Simulation summary

crystal; symmetry; system; theory; remark; result
rhombohedral Hf7CN6; R-3m, no. 166; (0001) in-plane biaxial strain of +2%; DFT-r2SCAN; -; "density of states within about 0.4 eV of the Fermi energy 0.281 states/eV per atom; strain energy 14.18 meV/atom; half-trace of the in-plane stress tensor (compression negative) 9.808 GPa"
trigonal C5Si7; P3m1, no. 156; sheared by +5.4% between the [1-100] and [0001] axes; TPSS; -; density of states within about 0.4 eV of the Fermi energy 0.178 states/eV per atom
trigonal NbW2C3; P3m1, no. 156; P3m1 ordering, 17% unlike pairs; rSCAN; -; density of states within about 0.4 eV of the Fermi energy 0.520 states/eV per atom
tetragonal HfZrNb2O8; P-4m2, no. 115; +3% equibiaxial strain in (001), other strain components zero; DFT-PBEsol; doubtful; density of states within about 0.4 eV of the Fermi energy 0.501 states/eV per atom